Simulation summary

Compound  System  Method  Remark  Result
H-passivated Si0.5Ge0.5(001)-2×1, except at the reaction site  reaction Cl* + H* → HCl(g) (recombinative desorption) at neighbouring atoms of two dimers in one row (Si-Cl and Si-H), 2.46 nm² cell  transition-state theory on RPBE//r²SCAN+rVV10  r2SCAN+rVV10 missed its lab check on barriers; one random arrangement of the alloy; the products lie above the transition state  common logarithm of the reaction rate constant over the barrier (s⁻¹) at T = 400 °C -6.4; common logarithm of the reaction rate constant over the barrier (s⁻¹) at T = 600 °C -1.7; common logarithm of the reaction rate constant over the barrier (s⁻¹) at T = 800 °C 1.3; common logarithm of the reaction rate constant over the barrier (s⁻¹) at T = 1000 °C 3.3
Si(001)-(2×1) with SB steps having rebonded edges and H passivation away from the reaction site  reaction H2O(g) → OH* + H* (dissociative adsorption) at the two atoms of the upper terrace's last dimer (bare Si and bare Si), 4.73 nm² cell  transition-state theory on rev-vdW-DF2//r²SCAN+rVV10  r2SCAN+rVV10 missed its lab check on barriers  log10 k (s⁻¹) for barrier crossing from the adsorbed state, 1000 °C 12.3
SiO2(101) surface (α-cristobalite) bearing 4.9 OH/nm² as single silanols  reaction O-Hf(OMe)3* → O-HfH(OMe)2* + H2C=O (β-hydride elimination; following O-H* + Hf(OMe)4 → O-Hf(OMe)3* + MeOH; the grafted Hf is bonded to one O and one OH of the surface), 1.63 nm² cell  transition-state theory on rev-vdW-DF2//r²SCAN+rVV10  not checked against measurements; the products lie above the transition state; the saddle may be that of another motion  common logarithm of the reaction rate constant over the barrier (s⁻¹) at T = 100 °C -17.7; common logarithm of the reaction rate constant over the barrier (s⁻¹) at T = 200 °C -11.3; common logarithm of the reaction rate constant over the barrier (s⁻¹) at T = 300 °C -7.1; common logarithm of the reaction rate constant over the barrier (s⁻¹) at T = 400 °C -4.1
otherwise pristine Si(001)-2×1 surface except for one C atom located just underneath the site  reaction SiH2* → SiH* + H* (decomposition of an adsorbed fragment; the group's H moves to a surface Si atom that is bonded to its site) bridging neighbouring atoms of two dimers in one row (Si and Si), 2.36 nm² cell  transition-state theory on r²SCAN+rVV10  this method missed its lab check on barriers; a state with two lone dangling bonds may have a lower, spin-polarized form  common logarithm of the reaction rate constant over the barrier (s⁻¹) at T = 400 °C 8.2; common logarithm of the reaction rate constant over the barrier (s⁻¹) at T = 600 °C 9.3; common logarithm of the reaction rate constant over the barrier (s⁻¹) at T = 800 °C 10.0; common logarithm of the reaction rate constant over the barrier (s⁻¹) at T = 1000 °C 10.4
β-Si3N4(0001) surface with 6.0 NH2/nm² and 6.0 NH/nm²  reaction N-SiH2Cl* + NH2 → N-SiHCl* + NH3 (hydrogen abstraction by a radical; following N-H* + SiH2Cl2 → N-SiH2Cl* + HCl; the grafted Si is bonded to one NH of the surface), 1.50 nm² cell  transition-state theory on HSE06-D3(BJ)//r²SCAN+rVV10 with a ωB97M-V cluster correction  not checked against measurements  log10 k for the surface reaction of the adsorbed reactant (k in s⁻¹, 300 °C) 10.1
0.25 ML O(hcp)/Ru(0001) in the (2×2) phase  reaction Pt(MeCp)Me3 → Pt(MeCp)Me2* + Me* (dissociative adsorption), 1.01 nm² cell  transition-state theory on r²SCAN+rVV10  this method missed its lab check on barriers; a higher saddle may lie on the way  log10 k (s⁻¹) for barrier crossing from the adsorbed state, 100 °C 6.6; log10 k (s⁻¹) for barrier crossing from the adsorbed state, 200 °C 7.9; log10 k (s⁻¹) for barrier crossing from the adsorbed state, 300 °C 8.8; log10 k (s⁻¹) for barrier crossing from the adsorbed state, 400 °C 9.4
clean AlN (11-20) facet  reaction Si (adatom) + Al (top layer) → Si (top layer) + Al (adatom) (an adatom's exchange into the top layer), 1.07 nm² cell  transition-state theory on rev-vdW-DF2//r²SCAN+rVV10  not checked against measurements; its electronic state is in doubt  common logarithm of the reaction rate constant over the barrier (s⁻¹) at T = 1100 °C 7.3; common logarithm of the reaction rate constant over the barrier (s⁻¹) at T = 1350 °C 8.3; common logarithm of the reaction rate constant over the barrier (s⁻¹) at T = 1600 °C 8.9
otherwise uncovered (110) surface of GaAs  reaction H* + H* → H2(g) (recombinative desorption) at two bonded surface atoms (Ga-H and As-H), 1.35 nm² cell  transition-state theory on rev-vdW-DF2//r²SCAN+rVV10  r2SCAN+rVV10 missed its lab check on barriers; a higher saddle may lie on the way  common logarithm of the reaction rate constant over the barrier (s⁻¹) at T = 400 °C 4.0; common logarithm of the reaction rate constant over the barrier (s⁻¹) at T = 550 °C 5.7; common logarithm of the reaction rate constant over the barrier (s⁻¹) at T = 700 °C 6.9